First-principles data

| crystal | symmetry | system | theory | remark | surface energy [J/m2] | measured |
|---|---|---|---|---|---|---|
| B1 TiC (001) | - | 8.6 Å thin film | MEAM (force field) | - | 2.97 | TiC (Fm-3m): mean surface energy = 1.19 J/m² (face) |
| thortveitite-type Y$_2$Si$_2$O$_7$ (110) | - | 16.3 Å thin film | SevenNet-0 (machine-learned potential) | - | 0.98 | - |
| FeSi-type RuSi (001) | P2$_1$3, cubic | 4.7 Å thin film | PBE | - | 1.99 | - |
| InGa$_2$P$_3$ (100) | I$\bar{4}$m2, tetragonal | 7.9 Å thin film | PBEsol | - | 0.77 | - |
| CoNi$_2$Si$_6$ (100) | Immm, orthorhombic | 7.6 Å thin film | vdW-DF-C09 | doubtful: it includes the strain energy of another functional's geometry | 1.80 | - |
| PdNiSi$_2$ (110) | Pmm2, orthorhombic | 6.8 Å thin film | PBEsol | - | 1.07 | - |
| Pt$_3$Au$_2$Cu (100) | C2/m, monoclinic | 12.9 Å thin film | PET-MAD-S 1.6 (machine-learned potential) | - | 1.64 | - |
| α-HAlO$_2$ (110) | - | 4.1 Å thin film | PBE | - | 1.10 | HAlO2 (boehmite, Cmcm): mean surface energy = 0.5 J/m² (surface enthalpy) |
| BaCuCoAs$_2$ (100) | I$\bar{4}$m2, tetragonal | 4.1 Å thin film | PW91 | doubtful: it includes the strain energy of another functional's geometry | 0.75 | - |
| L12 MnZn$_3$ (111) | Pm$\bar{3}$m, cubic | 6.6 Å thin film | PBEsol | not the ground state; doubtful: it includes the strain energy of another functional's geometry | 1.38 | - |
| CsLuS$_2$ (11$\bar{2}$0) | R$\bar{3}$m, rhombohedral | 8.1 Å thin film | PBE | - | 0.42 | - |
| O3-type NaCrS$_2$ (11$\bar{2}$0) | - | 3.5 Å thin film | PET-OMat-S (machine-learned potential) | - | 0.47 | - |
| corundum-type Ti$_2$O$_3$ (0001) | - | 9.3 Å thin film | LDA | doubtful: it includes the strain energy of another functional's geometry | 2.08 | - |
| Ru$_3$Ga (0001) | P6$_3$/mmc, hexagonal | 8.7 Å thin film | PBE | - | 1.64 | - |
| ReFe$_3$ (0001) | P6$_3$/mmc, hexagonal | 6.0 Å thin film | PBEsol | doubtful | 3.43 | - |
| HfTiN2 | P4/mmm | (110) surface, 6.6 Å film | PET-OMat-S (machine-learned potential) | - | 1.09 | - |
| GaAlNAs (11$\bar{2}$0) | P3m1, trigonal | 9.0 Å thin film | PBE | - | 0.04 | - |
| L11 CoPt (10$\bar{1}$0) | - | 5.5 Å thin film | MEAM (force field) | - | 2.42 | - |
| Ba$_2$PCl (11$\bar{2}$0) | R$\bar{3}$m, rhombohedral | 11.4 Å thin film | PBE | doubtful: it includes the strain energy of another functional's geometry | 0.59 | - |
| L12 FePd3 | Pm-3m | (111) surface, 9.0 Å film | PET-OMat-S (machine-learned potential) | - | 1.43 | - |
| Y$_2$CH$_2$ (11$\bar{2}$0) | P$\bar{3}$m1, trigonal | 3.6 Å thin film | PBE | doubtful: it includes the strain energy of another functional's geometry | 1.20 | - |
| w-BN (10$\bar{1}$0) | - | 6.6 Å thin film | PET-MAD-S 1.6 (machine-learned potential) | - | -0.49 | - |
| InAlSb2 | P3m1 | (11-20) surface, 4.5 Å film | WC | doubtful: it includes the strain energy of another functional's geometry | 0.42 | - |
| MoAs$_2$ (100) | C2/m, monoclinic | 4.0 Å thin film | PBE | doubtful: it includes the strain energy of another functional's geometry | 1.13 | - |